Computed values

| compound | symmetry | functional | result |
|---|---|---|---|
| monoclinic AlO₄Ta | P2₁/c | r2SCAN meta-GGA | square root of the per-axis mean-square displacement (MSD) of Al at 298 K 0.065 Å; square root of the per-axis mean-square displacement (MSD) of Ta at 298 K 0.060 Å; square root of the per-axis mean-square displacement (MSD) of O at 298 K 0.068 Å |
| CaV2O4 | P21/m | r2SCAN+U and HSE06 | frequency ω of the strongest infrared-active mode 405 1/cm; highest infrared intensity among the vibrational modes 1117 km/mol; total IR intensity 5510 km/mol; frequency of the highest polar LO mode 699 1/cm |
| rhombohedral B₆BrK₃O₁₀ | R3m | r2SCAN meta-GGA | computed VBM–CBM gap 5.9 eV |
| tetragonal CN₂Ti₆ | P4₂/mnm | r2SCAN meta-GGA | lattice vibrational free energy at 50 K 67 meV atom⁻¹; lattice vibrational free energy at 100 K 67 meV atom⁻¹; lattice vibrational free energy at 200 K 60 meV atom⁻¹; lattice vibrational free energy at 298 K 46 meV atom⁻¹; lattice vibrational free energy at 600 K -34 meV atom⁻¹; lattice vibrational free energy at 1000 K -195 meV atom⁻¹ |